MS-PBEl predicts that Ag<sub>2</sub>MgS<sub>4</sub>Sn (#121) (remark: doubtful: it includes the strain energy of another functional's geometry) has a formation energy from the elements of -0.5 eV/atom.

SevenNet-l3i5 (machine-learned potential) predicts that Mg<sub>2</sub>N<sub>3</sub>Sb (#15) has a formation energy from the elements of -0.4 eV/atom.

DFT-PBEsol gives ordered Cd<sub>0.25</sub>Hg<sub>0.75</sub>S<sub>0.25</sub>Te<sub>0.75</sub> (#25) a formation energy from the elements of -0.2 eV/atom.

DFT-PBEsol gives Mn3Zn (R-3m) a formation energy from the elements of 0.1 eV/atom.